Calculations on tetrakis(ethylmethylamido)hafnium adsorbed on a full inhibitor layer of acetic acid (bound by AcOH → C2H3O2* + ½ H2; 7.4 per nm²), less one molecule per cell, on clean W(110) (supercell area of 1.48 nm²) with optB88-vdW//r2SCAN+rVV10 (remark: not checked against measurements) yield an energy change on adsorption of the intact molecule (negative if bound) of -0.78 eV.
With r2SCAN with spin–orbit coupling + Boltzmann transport with a constant mean free path, we obtain for LuHCl [R-3m] (r2SCAN structure) (remark: the same calculation in r2SCAN missed its lab check; without dispersion, so weakly bound layers or chains may lie too far apart; a component's sign depends on the scattering that is assumed; so anisotropic that a polycrystal's value can lie far from the mean; numerically unsure, as it hardly conducts in one direction) a low-field ordinary Hall constant at 295 K for a field applied along the a direction (positive if hole-like) of -81.2 ×10⁻¹⁰ m³/C, an initial slope dρ_H/dB of the ordinary Hall resistivity at 295 K for B ∥ c (negative if electron-like) of -26.7 ×10⁻¹⁰ m³/C and a low-field ordinary Hall constant at 295 K, averaged over field directions (positive if hole-like) of -63.0 ×10⁻¹⁰ m³/C.
Calculations on an O atom (bonded to 2 Ga and 1 Zn; 3.75 Å from the defect) at interstitial H (charge -1; as H on metal; nearest metals In at 1.7 Å, Ga at 3.1 Å, Ga at 3.5 Å, Zn at 3.7 Å and Ga at 3.7 Å) in amorphous InGaZnO4 of low density (5.24 g/cm³) with LAK on r2SCAN geometries (remark: such values missed their lab check; a learned potential made the glass; usually not the lowest form at this charge; the sign means little, as η is near 1) yield a ¹⁷O C_Q of 4.70 MHz.
Calculations on the reaction Al(C2H5)3* + Ti(N(CH3)2)2Cl2* → Al(C2H5)3Cl* + Ti(N(CH3)2)2Cl* on Al-terminated γ-TiAl(110) with harmonic transition-state theory on RPBE//rev-vdW-DF2 (remark: close to its periodic image, so may depend on the cell's size; further bonds break past the saddle) yield a base-10 logarithm of the per-site forward rate constant in s⁻¹ at 200 °C and unit coverages of 0.4, a base-10 logarithm of the per-site forward rate constant in s⁻¹ at 300 °C and unit coverages of 2.6, a base-10 logarithm of the per-site forward rate constant in s⁻¹ at 400 °C and unit coverages of 4.1 and a log10 of the reverse rate constant in s⁻¹ at 300 °C, per site at unit coverages of -3.2.
Calculations on wurtzite Al0.75Sc0.25N with La on 8.33% of the cation sites ((0001) film at -2% biaxial strain, one quasi-random Al32Sc12La4N48 cell, single domain) with r2SCAN+rVV10 (remark: this method missed its lab check) yield an effective d33 of a film clamped by its substrate, along the film normal of 7.26 pm/V.
Calculations on O-vacancy defect in a-In-Ga-Zn-O of metal composition In:Ga:Zn = 4:1:1 (atomic) (average for O sites with 4 In nearest neighbors) with r2SCAN (remark: a learned potential made the glass; not checked against measurements) yield an energy relative to the mean O site, charge state +2 of 0.12 eV.
With RPBE//rev-vdW-DF2, we obtain for the (010) surface of NiSi [Pnma] (axes: 5.2 × 3.4 × 5.6 Å) (remark: not checked against measurements) an E_surf of 1.66 J/m^2.
With PBEsol, we obtain for an ordered alloy with B on 1 of 8 Ga sites in GaAs [F-43m] (neutral Ga7BAs8 cell of symmetry F-43m, in shear on (111) along [11-2], other stresses relaxed) a Cauchy shear stress τ under 1.4% shear deformation of 0.54 GPa, a Cauchy shear stress τ under 3.5% shear deformation of 1.29 GPa, a Cauchy shear stress τ under 7% shear deformation of 2.39 GPa, a Cauchy shear stress τ under 10.5% shear deformation of 3.33 GPa, a Cauchy shear stress τ under 14% shear deformation of 4.07 GPa and a Cauchy shear stress τ under 17.5% shear deformation of 4.61 GPa.
Calculations on a free-standing 1.75 nm thick (0001) film of MoP [P-6m2] (11 atomic layers, both faces Mo-terminated, with 5.5 F atoms/nm² adsorbed in an ordered layer on the top face) with PBEsol + non-self-consistent spin-orbit coupling on rescaled r2SCAN geometries yield a DOS(EF) normalised by the number of atoms in the conductor of 0.560 states/(eV atom).
Calculations on a Zn atom (bonded to 4 O at 1.91 to 2.05 Å) in amorphous 5:1:6 indium-gallium-zinc oxide (defect-free quenched configuration #3) with r2SCAN (remark: such values missed their lab check; a learned potential made the glass) yield a ⁶⁷Zn quadrupole coupling constant (C_Q) of -19.6 MHz and an electric field gradient asymmetry parameter of 0.50.
With RPBE ΔSCF on r2SCAN+rVV10 geometries, we obtain for a C atom (bonded to O and Ru, and to 2 Mo of the surface) of intact adsorbed RuCpEt(CO)2 on Mo(110) surface with a 1/2 ML (2×1) oxygen overlayer in threefold sites (adsorption density 0.89 nm⁻²) (remark: its lab check passed, but had no case like this) an EB(C 1s) (EF = 0, calibrated to one experimental line) of 285.38 eV.
With r2SCAN, we obtain for wurtzite GaN with Li on 12.5% of the cation sites and Nb on 12.5% of the cation sites (stress-free, one quasi-random Ga36Li6Nb6N48 cell, uniform polarization reversal through the layered hexagonal structure) (remark: the same calculation in r2SCAN+rVV10 missed its lab check; real films switch at far lower fields) an Ec,int from the path's maximum slope, forward direction of 21.7 MV/cm and an Ec,int from the path's maximum slope, backward direction of 20.6 MV/cm.